Task: estimate the WC result for CsTlK2S2 (space group Pmn2_1, #31).
Answer: strong-absorption edge at α = 10 × 10⁴ cm⁻¹ 2.296 eV, reflectivity R(λ = 589 nm) 25.00 %, index of refraction at 589 nm 2.990, k at 589 nm 0.159, index of refraction at 193 nm 1.489 and k at 193 nm 1.015

Task: estimate the hybrid DFT (HSE06) result for ZnCdSe2 (space group Pmn21).
Answer: strong-absorption edge at α = 10 × 10⁴ cm⁻¹ 3.535 eV, index of refraction at 193 nm 2.230 and k at 193 nm 1.574

Q: What does HSE12 give for Cd2ZnS3 (space group Cm, #8)?
A: The strong-absorption edge at α = 10 × 10⁴ cm⁻¹ is 4.035 eV, the reflectivity R(λ = 589 nm) is 16.05 %, the index of refraction at 589 nm is 2.337, the k at 589 nm is 0.000, the index of refraction at 193 nm is 2.773 and the k at 193 nm is 0.901.

Task: estimate the LAK result for AgAlS2 (silver thioaluminate) (space group P3m1, #156).
Answer: strong-absorption edge at α = 10 × 10⁴ cm⁻¹ 3.274 eV, reflectivity R(λ = 589 nm) 21.16 %, index of refraction at 589 nm 2.703, k at 589 nm 0.000, index of refraction at 193 nm 2.741 and k at 193 nm 1.530
In experiments on AgAlS2 (chalcopyrite, I-42d), the refractive index is 2.3.

Task: estimate the DFT-PBEsol result for K2TlAgH4 (space group Imm2).
Answer: strong-absorption edge at α = 10 × 10⁴ cm⁻¹ 2.007 eV, reflectivity R(λ = 589 nm) 41.69 %, index of refraction at 589 nm 4.452, k at 589 nm 0.903, index of refraction at 193 nm 1.142 and k at 193 nm 1.104

Q: What does DFT (r2SCAN) give for ZnHgV2O7 (space group C2)?
A: The strong-absorption edge at α = 10 × 10⁴ cm⁻¹ is 3.081 eV, the index of refraction at 589 nm is 2.503, the k at 589 nm is 0.000 and the index of refraction at 193 nm is 1.812.

Q: What does DFT (r2SCAN) give for Zn4SiGeO8 (space group I-4, #82)?
A: The strong-absorption edge at α = 10 × 10⁴ cm⁻¹ is 4.412 eV, the reflectivity R(λ = 589 nm) is 9.078 %, the index of refraction at 589 nm is 1.863, the k at 589 nm is 0.000, the index of refraction at 193 nm is 1.925 and the k at 193 nm is 0.320.

Task: estimate the HSE12+SOC result for Ba2SnSiS6 (space group C2, #5).
Answer: strong-absorption edge at α = 10 × 10⁴ cm⁻¹ 4.290 eV, reflectivity R(λ = 589 nm) 14.53 %, index of refraction at 589 nm 2.232, k at 589 nm 0.000, index of refraction at 193 nm 2.727 and k at 193 nm 1.128

Q: What does hybrid DFT (HSE06) give for BaAlSiH (space group P3m1)?
A: The strong-absorption edge at α = 10 × 10⁴ cm⁻¹ is 1.825 eV, the reflectivity R(λ = 589 nm) is 37.42 %, the index of refraction at 589 nm is 4.018, the k at 589 nm is 0.709, the index of refraction at 193 nm is 1.226 and the k at 193 nm is 2.088.

Task: estimate the M06-SX result for SnSe (stannous selenide) (space group P2_1/m, #11).
Answer: strong-absorption edge at α = 10 × 10⁴ cm⁻¹ 1.530 eV, reflectivity R(λ = 589 nm) 55.96 %, index of refraction at 589 nm 5.717, k at 589 nm 2.610, index of refraction at 193 nm 0.935 and k at 193 nm 2.362
As measured, SnSe (Pnma) has a refractive index of 3.595 (long-wavelength limit, n infinity).

Q: What does SCAN+rVV10 give for Mg2AsP7 (space group P1)?
A: The strong-absorption edge at α = 10 × 10⁴ cm⁻¹ is 2.423 eV, the reflectivity R(λ = 589 nm) is 31.90 %, the index of refraction at 589 nm is 3.571, the k at 589 nm is 0.286, the index of refraction at 193 nm is 2.124 and the k at 193 nm is 2.696.

Task: estimate the DFT-PBEsol result for Mg3V2O8 (magnesium orthovanadate) (space group R-3m, #166).
Answer: strong-absorption edge at α = 10 × 10⁴ cm⁻¹ 3.480 eV, reflectivity R(λ = 589 nm) 16.44 %, index of refraction at 589 nm 2.364, k at 589 nm 0.000, index of refraction at 193 nm 1.972 and k at 193 nm 1.129